Computed values

Within DFT (PBEsol), Ba2NbO6Ru in #123 (P4/mmm atomic arrangement with 33% mixed pairs) is found to have an atomic volume of 13.1 A^3/atom. Al3Ga4NP6 in #160 was studied in DFT (PBEsol), where its hole effective mass (harmonic mean over directions) equals 0.270 m0.